{"formula": "barium aluminum gallium selenide BaAlGaSe4", "sg": "Ama2", "xc": "PBEsol+D3(BJ)", "computed Eg (direct) [eV]": 2.473}
{"formula": "Sc6Sn2SiTe3", "sg": "C2/m", "case": "at 2 GPa", "xc": "DFT-PBEsol", "remark": "without LO-TO splitting", "highest-frequency Γ mode without LO–TO splitting [cm^-1]": 317}
{"formula": "ordered In0.75Ga0.25As0.25Sb0.75", "sg": "R3m", "xc": "HISS", "computed Eg (direct) [eV]": 0.267}
{"formula": "monoclinic Ga2Se3", "case": "+4.5% biaxial strain in (010), no Poisson relaxation", "xc": "DFT-PBEsol", "remark": "doubtful", "static dielectric constant": 12.5}
{"formula": "ordered In0.5Ga0.5As0.5Sb0.5", "sg": "R3m", "xc": "DFT (LDA)", "remark": "doubtful: it includes the strain energy of another functional's geometry", "formation energy from the elements [eV per atom]": -0.13}
{"formula": "rubidium silver thorium oxide Rb2Ag2ThO4", "sg": "C2/m", "xc": "DD-r2SCANH", "computed Eg (direct) [eV]": 4.610}
{"formula": "rock-salt NbC", "sg": "Fm-3m", "case": "+2% biaxial strain in the (110) plane", "xc": "r2SCAN+D3(BJ)", "remark": "doubtful", "ΔE vs. the undeformed cell [meV/atom]": 17.10}
{"formula": "Cd2SeTe", "sg": "P3m1", "xc": "vdW-DF3-opt2", "V/N [Å³/atom]": 32.1}